DFT results

formula, space group, system, method, result
TlInS, #157, -, vdW-DF3-opt2, formation energy -0.36 eV per atom
K4H3Cl, #221, -, rev-vdW-DF2, formation energy -0.71 eV per atom
MgP2O6, #96, -, r2SCAN, electronic permittivity 2.35
PbInNbS2, Amm2, -, r2SCAN, net magnetic moment 0.00 μB per atom
Na3LiTi2O6, #15, -, "HSE06, of the electrons alone, at long wavelengths", birefringence 0.292; refractive index 1.930
ThC4, #12, compare: mixture, RPBE against the same mixture, energy in RPBE above the mixture of its competing phases 118 meV per atom
KNaNb2O6, #44, -, r2SCAN, calculated least direct gap 2.54 eV
NaZn4P3, R-3m, -, HSE06, calculated band gap 1.17 eV
Ca3UN4, Cmmm, temperature: 300, Boltzmann equation in r2SCAN+rVV10, mean lattice thermal conductivity at 300 K by the Boltzmann equation in r2SCAN 8.98 W/(m K)
LiNiZrN2, #156, -, r2SCAN, largest atomic moment 0.84 μB; magnetisation 0.00 T; size of the spin polarisation at Fermi level 0.0 %; lead of parallel spins over the best other order -1 meV per magnetic atom
SrSc2S4, #10, -, r2SCAN, density 3.01 g/cm³; cohesive energy 5.37 eV/atom
PbLaLuS4, #62, -, r2SCAN, calculated least direct gap 1.66 eV
Pd2CuZn, #225, -, PBEsol, resistivity at 300 K of a square wire 8 nm wide 30.7 μΩ cm
LaP3O9, #14, -, r2SCAN, static dielectric constant 7.5
LuInF6, #148, -, r2SCAN, static dielectric constant 5.7
Cd7Te6I2, #115, -, LAK, calculated excess of the least direct gap over the band gap in LAK 0.00 eV